First-principles data

BaGa3In [No. 119], +3% biaxial strain parallel to (001) by PET-MAD-S 1.6 (machine-learned potential) → lowest optical phonon at the zone centre (negative if imaginary) 61.40 cm⁻¹